Simulation summary

| formula | space group | system | functional | result | expt. |
|---|---|---|---|---|---|
| Sr2PdO4 | Cmmm | - | WC | lowest optical phonon frequency at Γ (imaginary shown as negative) 92.57 cm^-1 | - |
| CdAlSiN3 | P21 | +1.5% biaxial strain in the (100) plane | DFT-PBEsol | lowest optical phonon frequency at Γ (imaginary shown as negative) 108.4 cm^-1 | - |
| Hf3AgGa2 | P4/mmm | - | hybrid DFT (HSE06) | lowest optical phonon frequency at Γ (imaginary shown as negative) 63.99 cm^-1 | - |
| Lu2HfO5 | C2/c | - | hybrid DFT (HSE06) | lowest optical phonon frequency at Γ (imaginary shown as negative) 85.16 cm^-1 | - |
| ZrNiAgAl | P-3m1 | - | EAM (force field) | lowest optical phonon frequency at Γ (imaginary shown as negative) 75.13 cm^-1 | - |
| MgCu2In | P4/mmm | - | PET-OMat-S (machine-learned potential) | lowest optical phonon frequency at Γ (imaginary shown as negative) 47.39 cm^-1 | - |
| ordered Sc0.25Ga0.25Al0.5N | Pm | - | PET-MAD-S 1.6 (machine-learned potential) | lowest optical phonon frequency at Γ (imaginary shown as negative) 169.0 cm^-1 | - |
| lutetium borate | Pmmn | - | PET-OMAD-S (machine-learned potential) | lowest optical phonon frequency at Γ (imaginary shown as negative) 58.82 cm^-1 | - |
| ordered Ge0.2Si0.8 | I-4m2 | - | hybrid DFT (HSE06) | lowest optical phonon frequency at Γ (imaginary shown as negative) 89.24 cm^-1 | - |
| two-layer pseudowollastonite (calcium metasilicate) | C2/c | -1.2% [001] uniaxial strain | DFT-PBEsol | lowest optical phonon frequency at Γ (imaginary shown as negative) 60.68 cm^-1; ε_∞ (isotropic average) 2.909; long-wavelength index of refraction (isotropic average) 1.706 | unstrained CaSiO3 (pseudowollastonite, C2/c): refractive index = 1.611 (at 589 nm) |
| Ga4TeS3 | P3m1 | -2.25% biaxial strain in the (0001) plane | PBEsol+D3(BJ) | lowest optical phonon frequency at Γ (imaginary shown as negative) 26.97 cm^-1 | - |
| Cd5ZnSSe5 | R3 | +1% biaxial strain in the (0001) plane, other dimensions held | DFT-PBEsol | lowest optical phonon frequency at Γ (imaginary shown as negative) 37.69 cm^-1 | - |
| ordered Ti0.5Zr0.5Se2 | P-3m1 | - | HSE06+D3(BJ) | lowest optical phonon frequency at Γ (imaginary shown as negative) 37.35 cm^-1 | - |
| B2 rhodium aluminide | - | -2% (111) biaxial strain | hybrid DFT (HSE06) | lowest optical phonon frequency at Γ (imaginary shown as negative) 266.3 cm^-1 | - |
| ordered PbS0.375Se0.5Te0.125 | R3m | - | PET-MAD-S 1.6 (machine-learned potential) | lowest optical phonon frequency at Γ (imaginary shown as negative) 20.12 cm^-1 | - |
| Ta5Hg | P4/mmm | - | MACE-MPA-0 (machine-learned potential) | lowest optical phonon frequency at Γ (imaginary shown as negative) 28.21 cm^-1 | - |
| ScBi2SbS6 | P1 | +1.2% [001] uniaxial strain | DFT (r2SCAN) | lowest optical phonon frequency at Γ (imaginary shown as negative) 36.95 cm^-1; ε_∞ (isotropic average) 8.916; long-wavelength index of refraction (isotropic average) 2.986 | - |
| fluorite-type nickel disilicide | - | +2% [110] uniaxial strain | GFN1-xTB (tight binding) | lowest optical phonon frequency at Γ (imaginary shown as negative) 154.2 cm^-1 | - |
| ordered Zr0.5Ti0.5O2 | C2 | +3% (001) biaxial strain | DFT (r2SCAN) | lowest optical phonon frequency at Γ (imaginary shown as negative) 144.4 cm^-1 | - |
| RbK3S2 | P-4m2 | - | GAM | lowest optical phonon frequency at Γ (imaginary shown as negative) 65.30 cm^-1 | - |
| BeCd3SeTe3 | P3m1 | - | DFT (r2SCAN) | lowest optical phonon frequency at Γ (imaginary shown as negative) 23.89 cm^-1; Tr(κ_L)/3 at room temperature 3.623 W/m·K; in-plane (⊥ c) lattice thermal conductivity at room temperature 3.816 W/m·K; phonon thermal conductivity along the c-axis at room temperature 3.235 W/m·K; mean κ_lat of the monoisotopic crystal at room temperature 3.684 W/m·K | - |
| Al2BAs3 | P3m1 | -1% [0001] uniaxial strain | DFT-PBEsol | lowest optical phonon frequency at Γ (imaginary shown as negative) 60.24 cm^-1; Tr(κ_L)/3 at room temperature 28.12 W/m·K; in-plane (⊥ c) lattice thermal conductivity at room temperature 30.29 W/m·K; phonon thermal conductivity along the c-axis at room temperature 23.78 W/m·K; mean κ_lat of the monoisotopic crystal at room temperature 28.29 W/m·K | - |
| Ti2Ru2C3 | C2/m | - | DFT-PBEsol | lowest optical phonon frequency at Γ (imaginary shown as negative) 170.6 cm^-1 | - |
| Cu5ZnSe | P4/mmm | - | hybrid DFT (HSE06) | lowest optical phonon frequency at Γ (imaginary shown as negative) 97.24 cm^-1 | - |